{"formula": "HNMe2 adsorbed on W(110), with half a layer of O in threefold hollows (2×1)", "case": "intact molecule, surface coverage 0.88 nm^-2", "xc": "vdW-DF2", "shortest N(adsorbate)-W(surface) bond length [angstrom]": 2.50}